Computed values

When monoclinic FrRbK2Cl4 (P2/m) is calculated with rSCAN, the average volume per atom is 35.6 Å3/atom. We ran GGA-PBEsol on CsK2TlCl4 (P2/m) (+1.5% biaxial strain in the (010) plane) and found that its E_onset (α = 10 μm⁻¹) is 4.444 eV, its 589 nm reflectivity is 8.737 %, its index of refraction at 589 nm is 1.839, its imaginary refractive index (589 nm) is 0.000, its index of refraction at 193 nm is 1.619 and its imaginary refractive index (193 nm) is 0.704. When trigonal ordered Sn0.5Ge0.4375Si0.0625 (P3m1) ((11-20) plane strained biaxially by +0.5%) is calculated with PET-OMat-S (machine-learned potential), the average volume per atom is 30.1 Å3/atom. When monoclinic Zr4CoPt3Ge4 (Pm) is calculated with PET-OMat-S (machine-learned potential), the polycrystalline shear modulus in the Voigt-Reuss-Hill approximation is 77.26 GPa, the isotropic Young's modulus in the Voigt–Reuss–Hill (VRH) scheme is 199.9 GPa, the isotropic Poisson ratio (VRH) is 0.294, the v_L (polycrystal) is 4.995 km s⁻¹, the v_t (polycrystal) is 2.700 km s⁻¹ and the Debye temperature Θ_D from the average sound velocity is 349.1 K. When cubic MnNi3S4 (P-43m) is calculated with GAM, the incompressibility is 63 GPa. When Sr6Pt2Au (P-31m) (-1.2% biaxial strain in the (0001) plane) is calculated with r²SCAN, the ε_⊥ (normal to the (0001) plane) is 1.075 %. We ran GW (G0W0 from r2SCAN) on wurtzite CdS (P6_3mc) and found that its calculated E_g (direct) is 2.433 eV. As measured, it has a band gap of 2.42 eV (wurtzite, at Γ). When trigonal GeBi2Sb2Se7 (P3m1) is calculated with DFT-LDA, the calculated E_g (direct) is 0.155 eV.